Calculated properties

hybrid DFT (HSE06) predicts that Ta<sub>2</sub>VC<sub>3</sub> (tantalum vanadium carbide) (P4/nmm) (in the unit cell of Ta<sub>2</sub>NbC<sub>3</sub>) has a density of states within about 0.4 eV of the Fermi level of 0.328 states/eV per atom.

DFT (r2SCAN) gives ordered Cu<sub>4</sub>Sn<sub>0.5</sub>Si<sub>0.5</sub> (P4/m) (remark: doubtful) a density of states within about 0.4 eV of the Fermi level of 0.244 states/eV per atom.

BLYP gives intermetallic Ag<sub>2</sub>In (C2/c) a density of states within about 0.4 eV of the Fermi level of 0.280 states/eV per atom.

DFT (r2SCAN) predicts that L12 ZrPt<sub>3</sub> (Pm-3m) has a density of states within about 0.4 eV of the Fermi level of 0.275 states/eV per atom, a shear modulus (Hill average) of 112.1 GPa, a Young's modulus (Hill average) of 291.6 GPa, an elastic constant C11 of 363.8 GPa, an elastic constant C12 of 182.7 GPa and an elastic constant C44 of 129.4 GPa.

DFT (r2SCAN) predicts that ordered Ni<sub>5</sub>Sn<sub>0.5</sub>Ge<sub>0.5</sub> (C2/m) (remark: doubtful: the cells may be in different spin or electronic states, so their differences needn't come from the stated change) has a density of states within about 0.4 eV of the Fermi level of 0.897 states/eV per atom and an energy of mixing from Ni5Sn and Ni5Ge in the Cmmm structure of 5.328 meV/atom.

DFT (r2SCAN) gives intermetallic MgMnAl (Pmmm) a density of states within about 0.4 eV of the Fermi level of 0.541 states/eV per atom, a spin polarisation near the Fermi level of -37.07 % and a largest spin moment on one atom of 3.473 μB.

vdW-DF2 predicts that SrSb3 (C2/m) has a density of states within about 0.4 eV of the Fermi level of 0.314 states/eV per atom.

mBEEF gives In3N2P (P3m1) (+3% uniaxial strain along [11-20], other dimensions held) a density of states within about 0.4 eV of the Fermi level of 0.063 states/eV per atom.

DFT (PBEsol) gives MgYIn<sub>2</sub>O (magnesium yttrium indium oxide) (P4/mmm) a density of states within about 0.4 eV of the Fermi level of 0.457 states/eV per atom and a highest zone-centre vibration of the computed cell of 386.9 cm⁻¹.

vdW-DF2 predicts that Ba<sub>2</sub>LiMgAu<sub>4</sub>Zn<sub>4</sub> (C2/m) has a density of states within about 0.4 eV of the Fermi level of 0.447 states/eV per atom.

hybrid DFT (HSE06) gives Ti<sub>3</sub>Rh<sub>3</sub>Ni<sub>2</sub>B (titanium rhodium nickel boride) (P-62m) a density of states within about 0.4 eV of the Fermi level of 0.243 states/eV per atom.

DFT (r2SCAN) gives Pd<sub>3</sub>CuAg<sub>2</sub>O<sub>6</sub> (palladium copper silver oxide) (P2/m) a density of states within about 0.4 eV of the Fermi level of 0.401 states/eV per atom.